calcium at the Σ9 (114)[1-10] symmetric tilt grain boundary in bcc molybdenum, one solute atom per 0.84 nm² by DFT (r2SCAN) (remark: not checked against measurements) -> surface segregation energy from a substitutional site in bulk Mo, solute left at its as-cleaved site (negative if bound) -4.13 eV
In-Ga-Zn oxide (amorphous, 5:1:6 metal atomic ratio), O atom (bonded to 3 In and 1 Zn; 3.56 Å from the defect) at interstitial H (charge +1; as a hydroxyl; nearest metals Zn at 2.5 Å, Zn at 2.5 Å, Zn at 2.5 Å, Zn at 2.6 Å and Zn at 2.8 Å) by LAK on r2SCAN geometries (remark: such values missed their lab check; a learned potential made the glass; includes a lasting rearrangement of the glass) -> ¹⁷O quadrupolar coupling constant C_Q -1.76 MHz
ZrO2 (zirconia) [Pca21], polar orthorhombic structure, axes b < c < a, in shear on (001) along [010], other stresses relaxed by RPBE (remark: not checked against measurements; the crystal gives way abruptly) -> engineering shear strain at peak shear stress 8.8 %
MgO [Fm-3m], Li on Mg's site, charge -1, atom: Mg with 6 O at 2.04 to 2.11 Å, 4.2 Å from the defect by r2SCAN ΔSCF (remark: such values missed their lab check, which had only other elements; the frozen core may make Mg's shifts 10 to 20% too large) -> Mg 2p binding energy shift with respect to the pristine bulk -0.46 eV, Mg 2p BE shift due to initial-state effects, relative to the perfect lattice -0.45 eV, screening contribution to the Mg 2p binding-energy shift with respect to the pristine crystal -0.01 eV
cation-codoped polar orthorhombic ZrO2 containing Ca (6.25% of cation sites) and Mo (6.25% of cation sites), stress-free, one quasi-random Zr28Ca2Mo2O64 cell, uniform polarization reversal through the tetragonal structure by DFT (r2SCAN) (remark: the same calculation in r2SCAN+rVV10 missed its lab check; probably an upper bound; real films switch at far lower fields) -> E_c,int from the path's maximum slope, forward direction 8.0 MV/cm, intrinsic coercive field from the maximum slope of the switching path, backward 9.5 MV/cm
4H-SiC(000-1) with one H on each top C atom, after adsorbing 4.1 H per nm², removal of one surface atom as CH4(g), 0.98 nm² cell by r2SCAN+rVV10 (remark: not checked against measurements; a rebuilt layer, which a real surface needn't reach; an upper bound; on the hexagonally stacked one of this polytype's two terraces) -> energy cost of removal at the easiest site found, with any ligands abstracted from the surface 2.23 eV
threefold-coordinated (sp²) amorphous BN, reaction B-N + HBr → B-Br + H-N of one molecule with one B-N bond, at one 1.45 Å bond picked for a low transition state, with the attacked B bonded to 3 N, and the leaving N to 3 B at angles of 112° and 115° to the bond by r2SCAN+rVV10 (remark: this method missed its lab check on reaction energies; the glass is a bond-switching model; the molecule splits at another bond first; the attacked bond doesn't fully break) -> overall reaction energy from the free gas molecule and guest-free glass to the product (negative if downhill) -0.96 eV
GaN (gallium nitride), beryllium-vacancy pair (Be_Ga–V_N), charge +1, spin 1/2, about C3v symmetry, nucleus: Ga with 4 N at 1.94 to 1.95 Å, 3.22 Å from the atom with the most spin by DD-PBE0 on HSE06 geometries (remark: this charge is never the stable one) -> ⁶⁹Ga quadrupolar coupling constant C_Q -3.74 MHz, spin-up minus spin-down electron count in the atom's Voronoi cell 0.004 electrons
bare (100) surface of Si0.5Ge0.5, p(2×2) reconstructed with tilted dimers, etch step (*Ge)(*GeF)(*Si)SiF → (*Ge)(*Si)SiF2 + *Ge (F moving from its neighbour; once the site has reacted with 1 F2), 1.22 nm² cell by HSE06-D3(BJ)//r2SCAN+rVV10 (remark: not checked against measurements; one random arrangement of the alloy) -> reaction energy 0.13 eV
YAl3N4 [Cm], substitutional lead on the aluminum site (Pb_Al), an ordered alloy, on the 2a site with 4 N neighbours at a mean 1.96 Å by hybrid DFT (HSE06) (remark: spin-orbit coupling matters here, and is left out; the host's gap may be too narrow; this method missed its lab check) -> (-/+) charge transition level above the VBM 2.02 eV, (-/+) charge transition level below the CBM 1.71 eV
rutile tin dioxide, substitutional nickel on the tin site (Ni_Sn), net spin 0 μB at charge 0 and 1 μB at charge -1, in a metastable form at charge -1 by DD-r2SCAN (remark: a lower electronic state was found) -> (-/0) charge transition level above the VBM 1.52 eV, (-/0) charge transition level below the CBM 2.47 eV
reaction Ti(NH3)CpCl2* → Ti(NH3)CpCl* + Cl* on N/Ti-terminated TiN(100) by rev-vdW-DF2 (remark: this method puts whole depositions too far uphill) -> surface reaction energy ΔE, each adsorbate in its own cell -0.08 eV
HfO2 (hafnium oxide) [Pca21], lanthanum-tantalum pair (La_Hf–Ta_Hf), charge +1, spin 1/2, about C1 symmetry, nucleus: Hf with 7 O at 2.00 to 2.32 Å, 2.08 Å from the atom with the most spin by PBEsol on HSE06 geometries (remark: a lower, rearranged state exists; the electron may be partly the host's own; the isotropic part lacks core polarization) -> Hf-177 isotropic HFCC -15.6 MHz, ¹⁷⁷Hf dipolar HFC A_dip (A∥ = A_iso + 2A_dip) -0.80 MHz
SiH2SiH2* dissociation to 2 SiH2* on the Si/Ti termination of Ti5Si3(0001) by optB88-vdW//rev-vdW-DF2 (remark: not checked against measurements; the program warned about an electronic state) -> surface reaction energy ΔE, each adsorbate in its own cell -0.57 eV
(10-14)-oriented MgCl2 surface, reaction Mg(SCH3)* + Cl* → Mg vacancy + MgCl(SCH3)(g) at a top Mg atom (originally bonded to 5 Cl), 1.56 nm² cell by ωB97M-V//r2SCAN+rVV10 (remark: not checked against measurements) -> etch product desorption energy 3.65 eV
gas-phase dissociative ionization e⁻ + SiCpF3 → SiF3⁺ + Cp + 2 e⁻ by CCSD(T)//ωB97X-D3(BJ) (remark: not checked against measurements) -> 0 K thermochemical limit for the reaction 12.63 eV
reaction Pt(CH3)3(Cp)* + O* → Pt(CH2)(CH3)2(Cp)* + OH* on Pt(111) by RPBE//rev-vdW-DF2 (remark: this method puts whole depositions too far uphill; an adsorbate's ring lies on the surface, and has nearly left its metal) -> surface reaction energy ΔE, each adsorbate in its own cell -0.69 eV
aqueous-phase oxidation of the silicon–germanium bond in Si(GeH3)2(OH)-GeH3 (a model cluster for SiGe) using H2O2 as the oxidant along with HCl, 3 further explicit waters, etchant at 1 mol/L, its parts already together, multistep oxidation by ωB97M-V/C-PCM//B3LYP-D4 (remark: this method missed its lab check; a structure keeps a stray imaginary mode; ωB97M-V's barriers for Ge and SiGe are far above those from measured etch rates) -> effective activation Gibbs energy at 25 °C (maximum rise above the lowest preceding minimum, reactants included) 101.9 kJ mol⁻¹, log10 of the Eyring rate constant per bond (s⁻¹) at 25 °C and 1 M preassociated etchant -5.1
Q³ α-cristobalite SiO2(101) surface (4.9 SiOH nm⁻²), band of the skeletal bend at N bonded to two C, Hf and N (mixed with the skeletal bend at Hf bonded to two Cl, two N and two O; 2 modes per cell) at the reacting site after the step O-HfCl3* + Me2NNH2 → O-HfCl2(NHNMe2)* + HCl (earlier: HfCl4 binds at O-H and loses Cl as HCl), 1.6 nm² cell by DFT (PBEsol) (remark: such values missed their lab check in r2SCAN+rVV10; the product may have lower forms) -> harmonic vibrational frequency (intensity-weighted average) 464 1/cm
a-InGaZnO4 (cooling rate 270 K/ps), O atom (neighbours Ga at 1.88 Å (which has 5 O), In at 2.01 Å (5 O), In at 2.09 Å (6 O)), defect-free, quenched sample 8, rearranged to a lower form, 1 eV broadening, energy scale calibrated to ZnO's measured peak by r2SCAN with a full core hole (remark: not checked against measurements; a learned potential made the glass) -> O K-edge XAS peak cross-section (1st of 4 peaks) 0.62 Mb, peak absorption cross section at the oxygen K edge (2nd peak out of 4) 0.77 Mb, photoabsorption cross-section σ at the 3rd of 4 O K-edge peaks 0.79 Mb, photoabsorption cross-section σ at O K-edge peak 4 of 4 0.44 Mb
TaC (tantalum carbide) [Fm-3m], interstitial phosphorus atom (P_i), most stable site, P takes a site of C and pushes that atom out, P next to 1 C, host C displaced off the lattice sites by DFT (r2SCAN) -> Bader charge on P -0.72 e, volume of the P atom's Bader basin 13.8 Å³
HfZrO4 [Pc], Sr on Hf's site next to Y on Hf's site, polar orthorhombic phase, Hf and Zr in alternate (001) planes, charge 0, spin 1/2, about C1 symmetry, nucleus: O with 2 Zr at 2.07 to 2.08 Å, 1 Y at 2.25 Å and 1 Sr at 2.86 Å, 2.63 Å from the atom with the most spin by DD-PBE0 on HSE06 geometries (remark: a lower, rearranged state exists) -> isotropic part of the ¹⁷O hyperfine tensor -10.6 MHz, anisotropic part b of the ¹⁷O hyperfine interaction (A∥ = a_iso + 2b) -9.29 MHz, C_Q(¹⁷O) 1.01 MHz, spin-up minus spin-down electron count in the atom's Voronoi cell 0.054 electrons
MgZnSe2 [P-4m2], substitutional molybdenum on the zinc site (Mo_Zn), an ordered alloy, with the pure elements as reservoirs by rev-vdW-DF2 with HSE06 band edges (remark: not checked against measurements) -> defect formation energy at mid-gap 3.44 eV, most stable charge state with the Fermi level at midgap 1 e
dissociation of adsorbed OCFO into adsorbed CFO and O on Ir(100) by rev-vdW-DF2 -> breaking O-C bond distance at the TS 1.77 Å, rigid-slab imaginary frequency at the first-order saddle point, given as a positive number 373 1/cm, net atomic Bader charges summed over the adsorbate in the transition state -1.02 e, zero-point energy correction to the forward activation energy -0.08 eV
pristine (100) facet of Cu, ordered monolayer of the phosphonic acid C12H11O3P (R-PO(OH)2 → RPO3H* + ½ H2, R = biphenyl-4-yl) by rev-vdW-DF2 (remark: not checked against measurements; a small difference, which magnifies errors) -> grafting energy per additional molecule between grafting densities of 3.94 and 4.51 nm⁻² (negative = favourable) -1.2 eV
the first transition state in the aqueous cleavage of the Si-N bond of Si(NH2)3-NH2 (a cluster model of silicon nitride) by H3PO4, 1 further explicit water, etchant at 1 mol/L, associative path; at this point: Si-O forms and H transfer by ωB97M-V/SMD//B3LYP-D4 -> Si–N(leaving group) Wiberg bond index 0.54, intrinsic atomic orbital (IAO) charge on the Si center 1.79 e, partial charge on the leaving nitrogen from intrinsic atomic orbital analysis -0.78 e, Wiberg index for the partially formed Si-O bond 0.04
In-Ga-Zn oxide (amorphous, 2:3:1 metal atomic ratio), Zn atom (bonded to 4 O; 3.70 Å from the defect) at interstitial H (charge -1; as H on metal; nearest metals In at 1.8 Å, Zn at 1.9 Å, Ga at 2.3 Å, In at 2.6 Å and In at 3.5 Å) by DFT (r2SCAN) (remark: such values missed their lab check; a learned potential made the glass; usually not the lowest form at this charge; includes a lasting rearrangement of the glass) -> ⁶⁷Zn NMR quadrupolar coupling parameter C_Q -13.8 MHz, η_Q 0.88
non-crystalline In-Ga oxide of metal composition In:Ga = 2:1, O atom (bonded to 2 In and 2 Ga at 1.86 to 2.39 Å), defect-free, quenched sample 4 by LAK on r2SCAN geometries (remark: such values missed their lab check; a learned potential made the glass) -> ¹⁷O quadrupolar coupling constant C_Q -3.61 MHz
non-crystalline Ga-Zn oxide of metal composition Ga:Zn = 5:1, O atom (bonded to 2 Ga and 1 Zn; 3.95 Å from the defect) at an O vacancy (charge +2; the missing O was bonded to 3 Ga; nearest metals Ga at 1.9 Å, Ga at 2.2 Å, Ga at 2.3 Å, Ga at 3.0 Å and Ga at 3.5 Å) by DFT (r2SCAN) (remark: such values missed their lab check; a learned potential made the glass) -> ¹⁷O quadrupolar coupling constant C_Q 4.99 MHz, η_Q 0.85
In-Ga-Zn oxide (amorphous, 3:2:1 metal atomic ratio), H atom (of a hydroxyl; nearest O at 0.981 and 1.98 Å; its O has In at 2.26 Å (which has 6 O), In at 2.28 Å (7 O), In at 2.39 Å (6 O), In at 2.54 Å (6 O)) at interstitial H (charge +1; as a hydroxyl; nearest metals In at 2.6 Å, In at 2.7 Å, In at 2.7 Å, Ga at 2.8 Å and In at 3.0 Å) by DFT (r2SCAN) (remark: such values missed their lab check, which had only other elements; a learned potential made the glass) -> nuclear quadrupole coupling constant C_Q of ²H 0.251 MHz, η_Q 0.06
alpha-alumina [R-3c], substitutional tungsten on the aluminum site (W_Al), net spin 1 μB at charge +2 and 2 μB at charge +1 by DD-r2SCAN (remark: a lower state was found) -> total mass-weighted distortion ΔQ (+2/+1) 1.14 amu^½ Å, largest single-atom relaxation between charge states +2 and +1 0.12 Å
CH2CCC* on Co/Si-terminated CoSi2(110) by RPBE//rev-vdW-DF2 (remark: the same calculation in rev-vdW-DF2 missed its lab check) -> formation energy relative to CH4(g) and H2(g) 6.72 eV